Simulation summary

1. wurtzite SiC (10-10) surface, 10.7 Å film, hydrogen-capped: PBEsol+D3(BJ) ionization potential 4.9 eV
2. WMo2 (C2/m), manganese on the molybdenum site (Mn_Mo) (next to 4 Mo and 4 W), 1 in 24: PBEsol lattice constant a 9.395 Å, lattice parameter b 4.422 Å, unit cell dimension c 5.424 Å, mean dopant-site bond length (CN = 8) 2.700 Å, ΔV_atom/V_atom -0.603 %
3. ordered GeTe0.5Se0.5, isolated sheet: vdW-DF-cx electron affinity χ 3.5 eV
4. Pb2SO, isolated sheet: SCAN (remark: doubtful: it includes the strain energy of another functional's geometry) enthalpy of mixing from the two-dimensional end members PbO and PbS of the same structure type 313.6 meV per atom
5. ZrPI (P3m1), isolated sheet, 4 layers: PBE+D3(BJ) cleaving energy 0.7 J/m2
6. Pb2SnSe3 (P-3m1), neutral selenium vacancy (V_Se) (next to 6 Pb), 24-atom cell, from the pure elements: PBE (remark: doubtful: it includes the strain energy of another functional's geometry) formation enthalpy 1.8 eV
7. AgAl3 (P4/mmm), silicon on the aluminum site (Si_Al) (next to 4 Ag and 8 Al), under -1% of biaxial strain in the (001) plane, 8.33% Si: PBE N(E) within ~0.4 eV of EF 0.357 states/eV per atom
8. ordered Sc0.75Al0.25N (Pm-3m): PBEsol maximum phonon frequency at Γ (simulation cell) 560.9 cm⁻¹, ScN–AlN mixing energy (Fm-3m endmembers as reference) 121.9 meV per atom
9. Ta3NbS8 (P-3m1): r2SCAN+D3(BJ) lattice constant a 6.731 Å, unit cell dimension c 5.933 Å, density 6.363 g/cm³, average distance from each atom to its closest neighbor 2.464 Å, mean interlayer distance 5.933 Å
10. Fe (001) surface (Fm-3m), 7.3 Å film: PBEsol N(E) within ~0.2 eV of EF 1.411 states/eV per atom, spin polarisation near the Fermi level 2.56 %, largest local magnetic moment (spin contribution) 2.382 μB
11. HfPtS4 (P2/m), isolated sheet, 3 layers: r2SCAN+rVV10 (remark: doubtful: the cells may differ in a second way, such as a distortion that only some of them made, so their differences needn't come from the stated change) electron affinity χ 5.3 eV
12. Sn3GeSi2N8 (Pm), neutral Si-on-Sn antisite (site 2 of 3), 28-atom cell, from the pure elements: PBEsol formation enthalpy -2.7 eV
13. TiSnSe4 (C2/m): PBE+D3(BJ) N(E) within ~0.2 eV of EF 0.342 states/eV per atom
14. InGaO3 (R3c), germanium on the indium site (Ge_In), 1 in 8: LDA lattice constant a 5.207 Å, unit cell dimension c 13.69 Å, mean dopant-site bond length (CN = 6) 1.960 Å, ΔV_atom/V_atom -0.264 %
15. Au3In (Pmmn), (100) surface, 7.1 Å film: PBE N(E) within ~0.2 eV of EF 0.429 states/eV per atom
16. Ga2AlP3 (11-20) surface (P3m1), 7.8 Å film: PBE surface energy σ 0.8 J/m2